Na2Ca(SO4)2 (C2/c) by DFT (r2SCAN) → mean phonon frequency (Na) 166 cm-1, mean phonon frequency (Ca) 204 cm-1, mean phonon frequency (S) 686 cm-1, mean phonon frequency (O) 501 cm-1
Ag2VO6As (P-1) by DFT (r2SCAN) → mean phonon frequency (Ag) 77 cm-1, mean phonon frequency (V) 355 cm-1, mean phonon frequency (As) 324 cm-1, mean phonon frequency (O) 445 cm-1
FeAlO3 (Pna21) by r2SCAN+U → mean phonon frequency (Fe) 258 cm-1, mean phonon frequency (Al) 438 cm-1, mean phonon frequency (O) 485 cm-1
Fe2EuP2 (I4/mmm) by DFT (r2SCAN) → mean phonon frequency (Eu) 86 cm-1, mean phonon frequency (Fe) 219 cm-1, mean phonon frequency (P) 280 cm-1
BaY6Si3B6O24F2 (P3m1) by DFT (r2SCAN) → mean phonon frequency (Ba) 99 cm-1, mean phonon frequency (Y) 193 cm-1, mean phonon frequency (Si) 588 cm-1, mean phonon frequency (B) 832 cm-1, mean phonon frequency (O) 531 cm-1, mean phonon frequency (F) 264 cm-1
CoFe7 (Im-3m) by DFT (r2SCAN) → mean phonon frequency (Fe) 225 cm-1, mean phonon frequency (Co) 223 cm-1
SrK3Rb3I8 (R-3m) by r2SCAN+rVV10 → mean phonon frequency (Rb) 69 cm-1, mean phonon frequency (K) 103 cm-1, mean phonon frequency (Sr) 104 cm-1, mean phonon frequency (I) 58 cm-1
SrCu2Te2O6Cl2 (P2_1) by DFT (r2SCAN) → mean phonon frequency (Sr) 116 cm-1, mean phonon frequency (Cu) 198 cm-1, mean phonon frequency (Te) 180 cm-1, mean phonon frequency (Cl) 144 cm-1, mean phonon frequency (O) 431 cm-1
FeCaTeO6 (P312) by r2SCAN+U (remark: Force constants that were fitted to randomly displaced supercells do give a clearly imaginary mode, which these waves may have missed) → mean phonon frequency (Ca) 194 cm-1, mean phonon frequency (Fe) 302 cm-1, mean phonon frequency (Te) 240 cm-1, mean phonon frequency (O) 448 cm-1
Nb6Mn3O11 (P-3m1) by r2SCAN+U → mean phonon frequency (Mn) 196 cm-1, mean phonon frequency (Nb) 247 cm-1, mean phonon frequency (O) 427 cm-1
TiBa4P4 (P-43n) by r2SCAN+rVV10 → mean phonon frequency (Ba) 79 cm-1, mean phonon frequency (Ti) 259 cm-1, mean phonon frequency (P) 205 cm-1
La3Sb5O12 (I-43m) by DFT (r2SCAN) → mean phonon frequency (La) 136 cm-1, mean phonon frequency (Sb) 162 cm-1, mean phonon frequency (O) 379 cm-1
HfCu4Te4 (I-42m) by r2SCAN+rVV10 → mean phonon frequency (Cu) 124 cm-1, mean phonon frequency (Hf) 132 cm-1, mean phonon frequency (Te) 122 cm-1
In2Mg4N (I4_1/amd) by DFT (r2SCAN) → mean phonon frequency (Mg) 223 cm-1, mean phonon frequency (In) 105 cm-1, mean phonon frequency (N) 399 cm-1
L12 AlCu3 by DFT (r2SCAN) → mean phonon frequency (Cu) 161 cm-1, mean phonon frequency (Al) 273 cm-1
V8MgO20 (Pm) by r2SCAN+U+rVV10 → mean phonon frequency (Mg) 265 cm-1, mean phonon frequency (V) 363 cm-1, mean phonon frequency (O) 444 cm-1
TaAgBa2O6 (Fm-3m) by DFT (r2SCAN) → mean phonon frequency (Ag) 189 cm-1, mean phonon frequency (Ba) 100 cm-1, mean phonon frequency (Ta) 172 cm-1, mean phonon frequency (O) 357 cm-1
cadmium metagermanate ilmenite (R-3) by DFT (r2SCAN) → mean phonon frequency (Cd) 133 cm-1, mean phonon frequency (Ge) 276 cm-1, mean phonon frequency (O) 472 cm-1
Sc2AlMoO6 (R3) by r2SCAN+U → mean phonon frequency (Sc) 284 cm-1, mean phonon frequency (Al) 389 cm-1, mean phonon frequency (Mo) 232 cm-1, mean phonon frequency (O) 456 cm-1
ScAsO3 (R3m) by DFT (r2SCAN) → mean phonon frequency (Sc) 286 cm-1, mean phonon frequency (As) 228 cm-1, mean phonon frequency (O) 428 cm-1
ordered W0.5Mo0.5S2 (P-3m1) by r2SCAN+rVV10 → mean phonon frequency (W) 177 cm-1, mean phonon frequency (Mo) 247 cm-1, mean phonon frequency (S) 330 cm-1
HfMg2O4 (Fd-3m) by DFT (r2SCAN) → mean phonon frequency (Mg) 332 cm-1, mean phonon frequency (Hf) 169 cm-1, mean phonon frequency (O) 453 cm-1
ZrGeO4 (I41/amd) by DFT (r2SCAN) → mean phonon frequency (Zr) 228 cm-1, mean phonon frequency (Ge) 312 cm-1, mean phonon frequency (O) 470 cm-1
HfCuRbSe2S (Cmcm) by DFT (r2SCAN) → mean phonon frequency (Rb) 76 cm-1, mean phonon frequency (Cu) 124 cm-1, mean phonon frequency (Hf) 99 cm-1, mean phonon frequency (Se) 150 cm-1, mean phonon frequency (S) 251 cm-1